{"formula": "NbHfSeTe3", "sg": "Pm, No. 6", "case": "neutral antisite niobium on the tellurium sublattice (site 2 of 3), 24-atom supercell, referenced to the pure elements", "xc": "rVV10", "formation energy [eV]": 3.11}
{"formula": "Ru3Ta2", "sg": "I4/mmm, No. 139", "case": "neutral vacancy on the ruthenium sublattice (next to 6 Ru and 8 Ta), supercell size: 25 atoms, chemical potential limit: Ru-rich", "xc": "GGA-PBEsol", "formation energy [eV]": 1.79}
{"formula": "CuAgAuY3Mg3", "sg": "P3, No. 143", "case": "neutral silver self-interstitial, 27-atom supercell, referenced to the pure elements", "xc": "GGA-PBEsol", "formation energy [eV]": 1.28}
{"formula": "PbCs2Cl2At2", "sg": "I4/mmm, No. 139", "case": "neutral vacancy on the chlorine sublattice, 35-atom supercell, referenced to the pure elements", "xc": "LDA", "remark": "doubtful: it includes the strain energy of another functional's geometry", "formation energy [eV]": 3.71}
{"formula": "Pt2CaB2C", "sg": "I4/mmm, No. 139", "case": "neutral antisite platinum on the boron sublattice, 30-atom supercell, referenced to the pure elements", "xc": "SOGGA", "remark": "doubtful: it includes the strain energy of another functional's geometry", "formation energy [eV]": 2.84}
{"formula": "AlGaInSb3", "sg": "P3m1, No. 156", "case": "neutral fluorine interstitial, 36-atom supercell, referenced to the pure elements", "xc": "OFR2", "remark": "doubtful: it includes the strain energy of another functional's geometry", "formation energy [eV]": -3.05}
{"formula": "Ca2BN", "sg": "C2/m, No. 12", "case": "neutral vacancy on the calcium sublattice (3-fold site), 24-atom supercell, referenced to the pure elements", "xc": "r2SCAN+D4", "remark": "doubtful: it includes the strain energy of another functional's geometry", "formation energy [eV]": 2.53}
{"formula": "Sn2Cu2Au3Ag", "sg": "Pm, No. 6", "case": "neutral vacancy on the silver sublattice, 32-atom supercell, referenced to the pure elements", "xc": "r²SCAN", "formation energy [eV]": 0.21}
{"formula": "Sr2MnGe2O7", "sg": "P-421m", "case": "neutral Ge-on-Sr antisite, 48-atom cell, from the pure elements", "xc": "r2SCAN+rVV10", "remark": "doubtful: it includes the strain energy of another functional's geometry", "formation energy [eV]": 5.63}
{"formula": "Pd3Se8", "sg": "R-3, No. 148", "case": "neutral oxygen interstitial, 44-atom supercell, referenced to the pure elements", "xc": "r²SCAN", "formation energy [eV]": -0.07}
{"formula": "TaNb12Sb3", "sg": "Pmmm", "case": "neutral Sb-on-Nb antisite (site 2 of 5), 32-atom cell, from the pure elements", "xc": "r2SCAN+SOC", "remark": "doubtful: it includes the strain energy of another functional's geometry", "formation energy [eV]": 1.99}
{"formula": "Si7C4Ge3", "sg": "P1", "case": "neutral Li interstitial, 28-atom cell, from the pure elements", "xc": "r2SCAN+SOC", "remark": "doubtful: it includes the strain energy of another functional's geometry", "formation energy [eV]": 1.01}